hybrid DFT (HSE06) run on V_O near an interface of HfO2/SiO2/Si(001), 0.5 Å into the amorphous SiO2 from interface 2, the first interface of SiO2 with HfO2, at a site bonded to 2 Hf + 1 Si (remark: one site in one model) finished: net spin magnetic moment in charge state 0 = 0.00 μ_B, closest Si···Hf approach across the vacancy at charge state 0 = 2.75 Å
hybrid DFT (HSE06) run on V_O defect in the interface region of Si2N2O on Si(001), 2.8 Å from interface 2 in a-Si2N2O, coordinated by 2 Si (remark: one site in one model) finished: net spin magnetic moment in charge state +1 = 1 μ_B, shortest Si-Si distance across the vacancy in charge state +1 = 4.34 Å, maximum on-site spin moment from Hirshfeld partitioning, on Si, charge state +1 = 0.56 μ_B
hybrid DFT (HSE06) run on H_S in free-standing monolayer GaS (remark: such sites, shapes and spins missed their lab check) finished: net spin magnetic moment (q = -1) = 0.0 μ_B, separation between the H atom and its closest neighbour, Ga, for q = -1 = 1.56 Å, atomic charge of H by Bader partitioning, total charge -1 = -0.40 e
DFT (r2SCAN) run on Mg interstitial in hydrogenated amorphous silicon (a-Si:H, 10 at.% H), defect charge 0, energetically preferred site of each cell, arithmetic mean over cells (remark: a learned potential made the glass) finished: total spin magnetic moment = 0 μ_B
hybrid DFT (HSE06) run on N dangling bond (backed by two Si) with O in place of the N near the interface of Si4O5N2 on Si(001), 3.7 Å from interface 2 on the amorphous Si4O5N2 side (remark: one site in one model) finished: net spin magnetic moment in charge state 0 = 0.00 μ_B, shortest bond length of the O atom, to Si, charge state 0 = 1.638 Å, IAO charge of the O atom, charge state 0 = -0.91 e
hybrid DFT (HSE06) run on O vacancy with added S near the amorphous SiO2/amorphous InGaZnO4 interface (model 2), 1.7 Å from interface 1 on the amorphous SiO2 side (remark: one site in one model) finished: net spin magnetic moment in charge state 0 = 0.00 μ_B, shortest bond length of the S atom, to Si, charge state 0 = 2.093 Å, IAO charge of the S atom, charge state 0 = -0.44 e
hybrid DFT (HSE06) run on adatom of S on free-standing monolayer WS2 (2H) under 2% biaxial compression (remark: such sites, shapes and spins missed their lab check) finished: net spin magnetic moment (q = 0) = 0.0 μ_B, net spin magnetic moment (q = -1) = 1 μ_B
hybrid DFT (HSE06) run on Sn_Ga with added H near the a-Al2O3/a-InGa3Zn2O8 interface, 6.3 Å from interface 1 on the amorphous InGa3Zn2O8 side (remark: one site in one model) finished: net spin magnetic moment in charge state +1 = 1 μ_B, maximum on-site spin moment from Hirshfeld partitioning, on Sn, charge state +1 = 0.30 μ_B
hybrid DFT (HSE06) run on an adatom of Mo on free-standing monolayer MoS2 (2H) under 2% biaxial compression (remark: the same atoms are lower as another defect; such sites, shapes and spins missed their lab check) finished: net spin magnetic moment (q = +1) = 5 μ_B, net spin magnetic moment (q = 0) = 6 μ_B, net spin magnetic moment (q = -1) = 3 μ_B
hybrid DFT (HSE06) run on Sn_Ga with added H near the a-Al2O3/a-InGaZnO4 interface, 0.6 Å from interface 1 on the amorphous InGaZnO4 side (remark: one site in one model) finished: net spin magnetic moment in charge state +2 = 0.00 μ_B
HSE06+D3(BJ) run on dangling bond on oxygen bridging two aluminum atoms, with hydrogen introduced, near the interface of an amorphous Al2O3 film on a single layer of MoS2, 1.7 Å from interface 1 on the amorphous Al2O3 side (remark: one site in one model) finished: net spin magnetic moment in charge state 0 = 0.00 μ_B
hybrid DFT (HSE06) run on undercoordinated Si atom with three Si neighbours near the interface of an Al2O3/SiO2 stack on Si(001), 0.7 Å inside the Si from interface 4, where its bottom (001) surface meets SiO2 (remark: one site in one model) finished: net spin magnetic moment in charge state +1 = 0.00 μ_B, length of the shortest bond formed by the Si atom, with Si, in the +1 charge state = 2.282 Å, IAO charge of the Si atom, charge state +1 = 0.21 e
hybrid DFT (HSE06) run on O vacancy with added H near the interface of nitrided SiO2 on the polar faces of 4H-SiC, 0.9 Å into the amorphous SiO2 from interface 1, the Si face, (0001), of 4H-SiC against nitrided SiO2 (remark: one site in one model) finished: net spin magnetic moment in charge state 0 = 1 μ_B, shortest bond length of the H atom, to Si, charge state 0 = 1.461 Å, IAO charge of the H atom, charge state 0 = -0.18 e, maximum on-site spin moment from Hirshfeld partitioning, on Si, charge state 0 = 0.58 μ_B
hybrid DFT (HSE06) run on interstitial hydrogen near the interface between amorphous Al2O3 and the underlying amorphous In3GaZn2O8, within amorphous In3GaZn2O8, 0.5 Å off interface 1, attached to 1 O in charge state q = +1, to 1 Ga and 1 Zn in charge state q = -1 (remark: one site in one model) finished: net spin magnetic moment in charge state -1 = 0.00 μ_B, shortest bond length of the H atom, to Ga, charge state -1 = 1.703 Å, IAO charge of the H atom, charge state -1 = -0.31 e
hybrid DFT (HSE06) run on N vacancy near the interface of Si3N4 on the polar faces of GaN, interface 1 between GaN (Ga face, (0001)) and amorphous Si3N4, 3.4 Å into the Si3N4, 3 Si nearest neighbours (remark: one site in one model) finished: net spin magnetic moment in charge state 0 = 1 μ_B, shortest Si-Si distance across the vacancy in charge state 0 = 2.71 Å, maximum on-site spin moment from Hirshfeld partitioning, on Si, charge state 0 = 0.27 μ_B
hybrid DFT (HSE06) run on an O vacancy with added N near the interface of amorphous Al2O3 on amorphous InGaZn4O7, 6.4 Å into the amorphous InGaZn4O7 from interface 1 (remark: one site in one model) finished: net spin magnetic moment in charge state +2 = 1 μ_B, shortest bond length of the N atom, to O, charge state +2 = 1.357 Å, IAO charge of the N atom, charge state +2 = -0.35 e, maximum on-site spin moment from Hirshfeld partitioning, on N, charge state +2 = 0.65 μ_B